DFT results

We ran hybrid DFT (HSE06) on Pb at the Ta position (PbTa) in ferroelectric TaLiO3 (remark: a further charge may be stable; not checked against measurements) and found that its maximum stable charge state, q_max is 3 e and its q_min (lowest stable charge state) is -3 e.
We ran r2SCAN+rVV10 on an N atom (bonded to 2 C and Si, and to Ti of the surface) of intact adsorbed SiMe2(NMe2)2 on hydroxylated anatase TiO2(001) slab with 4.7 terminally bound OH per nm² of surface (θ = 0.78 nm⁻²) (remark: the real surface's full reconstruction is left out; at best metastable, as a reacted form is lower) and found that its internuclear distance of the nitrogen-carbon bond is 1.49 angstrom, its internuclear distance of the nitrogen-silicon bond is 1.83 angstrom, its N(adsorbate)-Ti(surface) bond distance is 2.39 angstrom and its height z (z = 0 at the top heavy atom of the adsorbate-free surface) is 0.8 angstrom.
We ran r2SCAN+rVV10 on the reaction Si-C + H2S → Si-SH + H-C of one molecule with one Si-C bond in organosilicate glass (SiCOH) with CH2 as a quarter of its bridges (modelled as Si32C16O48H32) (at one 1.84 Å bond picked as typical, with the attacked Si bonded to 3 O and 1 C, and the leaving C to 2 H and 2 Si at angles of 110°, 110° and 110° to the bond, with the molecule beside it, before it reacts) (remark: the glass is a bond-switching model) and found that its separation between the Si under attack and the departing C is 1.84 angstrom, its Si–S_mol distance at the attacked Si is 5.89 angstrom, its distance between the S of the molecule and the transferred H is 1.34 angstrom and its interatomic distance between the departing C and the migrating H is 4.40 angstrom.
We ran DFT (r2SCAN) on cleavage on the (100) plane of cubic TaKO3 (Pm-3m) (cubic perovskite, interplanar spacing 2.00 Å at the cleavage plane, asymmetric termination with K+O on one face and Ta+O on the other) and found that its unrelaxed separation energy at an opening displacement of 1.4 Å is 2.969 J m⁻², its unrelaxed separation energy at an opening displacement of 1.9 Å is 3.419 J m⁻², its unrelaxed separation energy at an opening displacement of 2.6 Å is 3.684 J m⁻² and its unrelaxed separation energy at an opening displacement of 3.6 Å is 3.807 J m⁻².
We ran LAK on r2SCAN geometries on an O atom (bonded to 4 Zn; 2.80 Å from the defect) at interstitial H (charge +1; as a hydroxyl; nearest metals Zn at 2.4 Å, Zn at 2.5 Å, Zn at 2.6 Å, Zn at 2.8 Å and Zn at 2.8 Å) in non-crystalline Ga-Zn oxide of metal composition Ga:Zn = 1:5 (remark: such values missed their lab check; a learned potential made the glass) and found that its ¹⁷O quadrupolar coupling constant C_Q is 1.91 MHz.
We ran r2SCAN+rVV10 on an isolated Co adatom on Ag(100) and found that its d_min(adatom–Ag) at the lowest-energy adsorption site is 2.58 angstrom, its h_ad at the global-minimum site (zero at the clean surface's outermost atom) is 1.52 angstrom, its net Bader charge at the lowest-energy adsorption site is 0.22 e and its size of the adatom's Hirshfeld spin moment at its lowest-energy binding site is 2.13 μB.
When the O interstitial (O_i) in monoclinic BiSbTe3 (P2/m) (chemically ordered alloy) is calculated with hybrid DFT (HSE06) (remark: a lower state may be missing; a further charge may be stable; a charge may not be stable; this method missed its lab check), the maximum stable charge state, q_max is 0.00 e and the q_min (lowest stable charge state) is -2 e.
When Ge (Fd-3m) with Cd on 3.12% of the Ge sites (1.4×10²¹ cm⁻³) (periodic array of neutral dopants, at the undoped r2SCAN lattice, no spin-orbit coupling, conduction band edge taken at L) is calculated with DFT (r2SCAN) (remark: not checked against measurements), the Fermi energy measured down from the top of the valence band in the dopant-free host with as many holes and a uniform neutralizing background is 0.723 eV.
We ran B2GP-PLYP-D3(BJ)//ωB97X-D3(BJ) on the gas-phase dissociation CoCl2(thf) → CoCl2 + THF (thf: tetrahydrofuran) (remark: not checked against measurements) and found that its D_0 is 1.08 eV.
We ran harmonic transition-state theory on optB88-vdW//rev-vdW-DF2 on the reaction Ni(EtCp)2* → Ni(EtCp)* + (EtCp)* on Ni/Si-terminated NiSi(111) precovered with 2.6 H per nm² (1.54 nm² cell) (remark: the same calculation in rev-vdW-DF2 missed its lab check on clean surfaces' barriers; any barrier to entering the layer is left out; DFT didn't follow the whole path; may be too fast, as any rise to the separated fragments isn't counted) and found that its log10 of the reactive sticking coefficient at 300 °C, neglecting site blocking by the layer is -2.9.
When [Hf(C5H9NO2)(OH)4(H2O)] dissolved in water (octahedral, singlet, ligand bound by 1 carboxyl O, protonated at amine N; ligand, in any protonation state: L-prolinate) is calculated with ωB97M-V/SMD//B3LYP-D4 with no outer waters, the q_IAO(Hf) is 1.67 e, the intrinsic atomic orbital charge on the L-prolinate ligand is 0.32 e, the mean IAO charge of the hydroxo ligands is -0.52 e, the sum of IAO atomic charges over the coordinated water molecule is 0.08 e and the IAO partial charge of the most positively charged hydrogen atom is 0.422 e.
We ran HSE06 on r2SCAN geometries on an O atom (bonded to 1 In and 3 Zn; 3.70 Å from the defect) at interstitial H (charge +1; as a hydroxyl; nearest metals Ga at 2.5 Å, Zn at 2.6 Å, In at 3.0 Å, Zn at 3.0 Å and Zn at 3.1 Å) in In-Ga-Zn oxide (amorphous, 1:3:6 metal atomic ratio) (remark: such values missed their lab check; a learned potential made the glass) and found that its ¹⁷O quadrupolar coupling constant C_Q is 1.14 MHz.
When a recoiling S atom in MoS2 (2H, bonded to 3 Mo, 150 atoms at 0 K, r2SCAN+rVV10 lattice, kick [0.7 0.3 -1 0.48], 31° off bond, 0.8 Å impact parameter with the S atom 4.4 Å ahead, one run after a 51.4 eV kick) is calculated with DFT (r2SCAN) (remark: not checked against measurements), the stored energy of the relaxed damage is 6.17 eV.
We ran PBEsol ΔSCF on r2SCAN+rVV10 geometries on a C atom (in a molecule with no bond to the surface; bonded to H and 2 C; one of 2 alike) of intact adsorbed Pd(acac)2 on SiO2(101) (α-cristobalite, single SiOH: 4.9 nm⁻²) (θ = 0.61 nm⁻²) (remark: its lab check passed, but had no case like this) and found that its C 1s binding energy (referenced to the vacuum level of the adsorbate-free surface, calibrated to one measured line) is 290.06 eV.
When the reactant complex of the gas-phase abstraction Ir(MeCp)(chd) + O → Ir(cyclo[CH2CHCHCHCHCH])(MeCp) + OH (triplet; chd: 1,3-cyclohexadiene) is calculated with ωB97X-D3(BJ), the C–H distance (bond broken in the reaction) is 1.10 angstrom, the Mayer bond order of the C–H bond broken in the reaction is 0.93, the O-H internuclear distance for the bond formed in going from reactants to products is 2.40 angstrom and the O-H Mayer bond order (bond formed by the reaction) is 0.00.
We ran hybrid DFT (HSE06) on Cr at the Sn position (CrSn) in rutile SnO2 (ground-state structure at each charge state q) (remark: the supercell may bias an open shell's anisotropy; not checked against measurements) and found that its hydrostatic strain-induced shift in formation energy for charge state q = 0 at ΔV/V = -1.5% is -167 meV, its hydrostatic strain-induced shift in formation energy for charge state q = 0 at ΔV/V = +1.5% is 158 meV, its strain-induced shift in formation energy under -2% in-plane biaxial strain on (001), charge state q = 0 is -266 meV, its strain-induced shift in formation energy under +2% in-plane biaxial strain on (001), charge state q = 0 is 216 meV, its formation energy change ΔE_form of the defect in charge state 0 (uniaxial stress ∥ [100], -1% strain) is -25 meV and its formation energy change ΔE_form of the defect in charge state 0 (uniaxial stress ∥ [100], +1% strain) is 26 meV.
We ran rev-vdW-DF2//r2SCAN+rVV10 on CO adsorbed at the bare (10-10) face of β-Si3N4 (molecularly adsorbed at 0.76 per nm²) (remark: not checked against measurements; a bond of the surface opens) and found that its E_ad (negative values indicate attraction to the surface) is -1.65 eV.
When the reaction Si2Cl6* → SiCl2SiCl3* + Cl* on Ni-terminated δ-Ni2Si(100) (axes b < a < c) precovered with 3.8 Cl per nm² (slab area 1.05 × 10⁻¹⁴ cm² per cell) is calculated with harmonic transition-state theory on RPBE//rev-vdW-DF2 (remark: the layer rearranges into a higher form than its reference, and a lower one may exist; DFT didn't follow the whole path; may be too fast, as any rise to the separated fragments isn't counted; the reactant is unbound in this method, so this means little), the log10 k_fwd (s⁻¹) at 200 °C is 2.7, the log10 k_fwd (s⁻¹) at 300 °C is 4.3 and the log10 k_fwd (s⁻¹) at 400 °C is 5.5.
When SiH2(NEt2)2 adsorbed on a free monolayer of h-BN (molecularly adsorbed at 0.74 per nm²) is calculated with ωB97M-V//r2SCAN+rVV10 (remark: not checked against measurements), the E_ad (negative values indicate attraction to the surface) is -0.75 eV.
We ran DFT (r2SCAN) on ferroelectric orthorhombic Hf0.5Zr0.5O2 (space group Pca21) with 1.56% of the anion sites occupied by Se (all stresses relaxed to zero, one SQS model Hf16Zr16O63Se, homogeneous (not domain-wall) switching with polar and spacer layers swapped) (remark: not checked against measurements) and found that its ΔE between final and initial polarization states, E_final − E_initial, with dopants kept on their original sites is 24.9 meV per formula unit and its c-axis spontaneous polarization, half the polarization change on switching is 48.3 μC/cm2.
We ran HSE06 on r2SCAN geometries on a Zn atom (bonded to 4 O at 1.97 to 2.04 Å) in non-crystalline In-Zn oxide of metal composition In:Zn = 2:1 (non-defective cell, melt-quench realization 8) (remark: such values missed their lab check; a learned potential made the glass) and found that its ⁶⁷Zn quadrupolar coupling constant C_Q is 31.2 MHz.
We ran DFT (r2SCAN) on an O atom (bonded to 3 In and 1 Ga; 2.41 Å from the defect) at an O vacancy holding one H (charge +1; as H on metal; the missing O was bonded to 1 In and 2 Ga; nearest metals Ga at 1.9 Å, In at 2.2 Å, Ga at 2.4 Å, Ga at 2.9 Å and Ga at 3.5 Å) in amorphous In-Ga oxide (In:Ga = 1:1) (remark: such values missed their lab check; a learned potential made the glass; the sign means little, as η is near 1) and found that its ¹⁷O quadrupolar coupling constant C_Q is -2.83 MHz and its asymmetry parameter η of the electric field gradient tensor is 0.90.
When an O atom (bonded to 3 In and 1 Zn; 3.69 Å from the defect) at interstitial H (charge +1; as a hydroxyl; nearest metals Zn at 2.4 Å, In at 2.6 Å, In at 2.7 Å, In at 3.0 Å and In at 3.1 Å) in non-crystalline In-Zn oxide of metal composition In:Zn = 5:1 is calculated with DFT (r2SCAN) (remark: not checked against measurements; a learned potential made the glass; without the cell's charged background, about 0.2 eV higher per unit of positive charge; with the core hole its sign may differ), the ΔE_B(O 1s, initial state) with respect to the pristine-film O average is -0.02 eV and the initial-state contribution to the O 1s binding energy shift, referenced to the same atom with no defect present is 0.14 eV.
We ran DD-PBE0 + transition-state theory with r2SCAN prefactors on H_i in a-In-Ga-O (In:Ga = 1:5) (realization no. 2 of the 180-atom cell) (remark: a learned potential made the glass; the activation energy is too high, to judge by measurements) and found that its log10 of the defect diffusivity in cm²/s, charge +1, 200 °C is -15.1, its log10 of the defect diffusivity in cm²/s, charge +1, 300 °C is -12.8 and its log10 of the defect diffusivity in cm²/s, charge +1, 400 °C is -11.1.
We ran ωB97M-V//ωB97X-D3(BJ) on the gas-phase dissociative electron attachment e⁻ + PdF(acac) → PdF + acac⁻ (acac: acetylacetonato) (remark: not checked against measurements) and found that its thermodynamic threshold energy at 0 K is -0.15 eV.
When a surface O atom (bonded to H and Si, and to Sn of the adsorbate; donating an H bond to O; level with the adsorbate-free surface's top heavy atom) beside intact adsorbed SnCl4 on (2×1)-reconstructed Si(100) surface with one Si–OH and one Si–H per dimer, all Si–OH on the same side of the row (θ = 0.85 nm⁻²) is calculated with HSE06 ΔSCF on r2SCAN+rVV10 geometries (remark: its lab check passed, but had no case like this; the surface is metastable, as it has a lower form; at best metastable, as a reacted form is lower), the O 1s binding energy (referenced to the vacuum level of the adsorbate-free surface, calibrated to one measured line) is 537.18 eV.
We ran PBEsol on HSE06 geometries on a C–S defect pair (CSi–SC) in 4H-SiC (P6_3mc) (4H polytype, charge +1, spin 1/2, on the hexagonal site of C and the quasi-cubic site of Si, about Cs symmetry, nucleus: Si with 4 C at 1.87 to 1.95 Å, 3.06 Å from the atom with the most spin, mean of 2 alike) and found that its spin density integrated over the atom's Voronoi cell is 0.017 electrons.
When interstitial O near the interface of amorphous Al2O3 on amorphous In3GaZn2O8 (6.2 Å into the amorphous In3GaZn2O8 from interface 2, bonded to 1 In + 2 O at charge +2, bonded to 2 In + 1 Zn at charge -2) is calculated with hybrid DFT (HSE06) (remark: one site in one model; the defect moves or rebonds away from this site; its depth differs with its charge; this method missed its lab check), the Fermi contact coupling of 17O at the atom carrying the most spin, charge state -1 is -55.8 MHz.
When the aqueous cleavage of the Si-Ge bond of Si(OH)2-Ge on an edge of a ten-atom cage cut from silicon and capped with H, as on a (100) face, with Si elsewhere (a cluster model of SiGe) by HF2⁻ (3 additional explicit H₂O, etchant at 1 mol L⁻¹, associative reaction path) is calculated with ωB97M-V/SMD//B3LYP-D4 (remark: this method missed its lab check), the ΔG_PC relative to isolated reactants (T = 25 °C) is -74.0 kJ/mol.
We ran LC-ωPBE-D3(BJ)/SMD//B3LYP-D4 on the Si–O bond-breaking reaction of SiF3-OHf(OH)3 (a molecular model of hafnium silicate) with HF and H3O⁺ acting together in water (associative mechanism, 3 additional explicit waters, preformed etchant complex at 1 mol/L) (remark: this method missed its lab check; includes the metal's uptake of water; the metal may hold too few waters; forms with a further bridge, which can be much lower, were left out) and found that its Gibbs free energy of association of the separated reactants into the reactant complex at 25 °C is -77.6 kJ/mol, its ΔG of TS1 for Si-F bond formation at 25 °C with respect to the separate reactants is -50.5 kJ/mol, its free energy of intermediate 1 (adduct) at 25 °C with respect to the separated reactants is -86.8 kJ/mol, its G(TS2, 2 H transfers) − G(separated reactants) at 25 °C is -52.2 kJ/mol, its free energy of intermediate 2 (an adduct) with respect to the isolated reactants at 25 °C is -63.3 kJ/mol and its Gibbs energy ΔG of transition state 3 (silicon–oxygen bond formation) at 25 °C with respect to the reactants at infinite separation is -51.7 kJ/mol.
When Al(C2H5)Cl adsorbate on Al/Cu-terminated η2-CuAl(001) slab (axes b < c < a) is calculated with rev-vdW-DF2, the q_Bader(ads) is -0.06 e, the ΔΦ (after minus before adsorption) at one adsorbate per 1.23 nm² is 0.17 eV and the highest harmonic vibrational frequency of the adsorbate is 2976 cm^-1.
We ran PBEsol on HSE06 geometries on a F–Fe defect pair (FO–FeGa) in monoclinic Ga2O3 (charge 0, spin 2, on the O site with 3 Ga at a mean 1.91 Å and the Ga site with 6 O at a mean 2.00 Å, about C1 symmetry, nucleus: Ga with 4 O at 1.82 to 1.87 Å, 3.3 Å from the atom with the most spin) and found that its ⁶⁹Ga quadrupolar coupling constant C_Q is 17.5 MHz and its spin density integrated over the atom's Voronoi cell is 0.006 electrons.